Calculations on the (001) surface of Ca2PN3 (Cmce) (5.6 Å film) with PET-OMAD-S (machine-learned potential) yield a surface energy of 1.2 J/m2. Calculations on a (10-10)-oriented hexagonal ZrPo surface (P63/mmc, No. 194) (film thickness 13.0 Å) with PET-MAD-S 1.6 (machine-learned potential) yield a surface energy of 0.3 J/m2. Calculations on a (110)-oriented tetragonal Hf3Mn2Fe surface (P4/mmm, No. 123) (film thickness 8.8 Å) with DFT-PBEsol yield a surface energy of 2.4 J/m2. With DFT-PBEsol, we obtain for the (11-20) surface of Ru3Pt2Ni (P3m1) (5.4 Å film) a surface energy of 2.9 J/m2. Calculations on a (10-10)-oriented rhombohedral Y4PdZn2Al surface (R-3m, No. 166) (film thickness 5.7 Å) with DFT (r2SCAN) yield a surface energy of 1.3 J/m2. Calculations on a (100)-oriented orthorhombic CaPd2Sb surface (Pnma, No. 62) (film thickness 11.3 Å) with PET-OMat-S (machine-learned potential) yield a surface energy of 0.9 J/m2. With BEEF-vdW, we obtain for a (110)-oriented quaternary Heusler CrFeCoGe surface (F-43m, No. 216) (film thickness 8.0 Å) (remark: doubtful: it includes the strain energy of another functional's geometry) a surface energy of 1.9 J/m2. With r2SCAN+D3(BJ), we obtain for a (11-20)-oriented trigonal Zr3NbAl2C2 surface (P3m1, No. 156) (film thickness 4.8 Å) a surface energy of 2.5 J/m2. Calculations on a (11-20)-oriented hexagonal ZrFeSb surface (P63mc, No. 186) (film thickness 10.8 Å) with PET-OMat-S (machine-learned potential) yield a surface energy of 1.4 J/m2. Calculations on a (11-20)-oriented rhombohedral Y4PdCu2Zn surface (R-3m, No. 166) (film thickness 12.2 Å) with r2SCAN+rVV10 (remark: doubtful: it includes the strain energy of another functional's geometry) yield a surface energy of 1.3 J/m2. With hybrid DFT (HSE06), we obtain for a (110)-oriented tetragonal V2In surface (I4/mmm, No. 139) (film thickness 8.9 Å) (remark: doubtful: it includes the strain energy of another functional's geometry) a surface energy of 2.0 J/m2. With HSEsol, we obtain for a (110)-oriented tetragonal Sc3BiTe2 surface (I4/mmm, No. 139) (film thickness 8.8 Å) (remark: doubtful: it includes the strain energy of another functional's geometry) a surface energy of 0.5 J/m2. Calculations on the (110) surface of Hf3Se (Cmcm) (10.1 Å film) with hybrid DFT (HSE06) (remark: doubtful: it includes the strain energy of another functional's geometry) yield a surface energy of 1.8 J/m2. Calculations on the (11-20) surface of K2Na2HgAs2 (R-3m) (13.3 Å film) with PET-OMAD-S (machine-learned potential) yield a surface energy of 0.3 J/m2. Calculations on a (100)-oriented orthorhombic YGe3 surface (Cmcm, No. 63) (film thickness 4.0 Å) with hybrid DFT (HSE06) (remark: doubtful: it includes the strain energy of another functional's geometry) yield a surface energy of 0.9 J/m2. With hybrid DFT (HSE06), we obtain for the (010) surface of HfNb11 (Cmmm) (7.0 Å film) (remark: doubtful: it includes the strain energy of another functional's geometry) a surface energy of 2.3 J/m2.